underdense amorphous InGaZnO4 of density 5.53 g/cm³, O atom (neighbours Zn at 1.95 Å (which has 5 O), Zn at 1.99 Å (4 O), Zn at 2.15 Å (4 O), In at 2.15 Å (6 O); 3.72 Å from the defect) at an O vacancy holding one H (charge -1; as H on metal; the missing O was bonded to 1 In, 1 Ga and 2 Zn; nearest metals Ga at 1.9 Å, Zn at 2.0 Å, In at 2.2 Å, Zn at 2.7 Å and Ga at 3.5 Å) by LAK on r2SCAN geometries (remark: such values missed their lab check; a learned potential made the glass; it may ionize in a larger cell; metals trap two of the electrons, and in HSE06 such forms are almost never as stable as charge +1; the sign means little, as η is near 1) => electric quadrupole coupling constant C_Q of the O-17 nucleus 1.66 MHz, quadrupolar asymmetry 0.80